NbV2N [C2/m] was studied in r2SCAN, where its mean distance d_avg of the 2 nearest atoms from the Nb site equals 2.218 Å.

Within r2SCAN, Rb₂NbCl₃F [Immm] (remark: doubtful: two programs disagree under PBEsol) is found to have a mean distance d_avg of the 2 nearest atoms from the Nb site of 2.154 Å.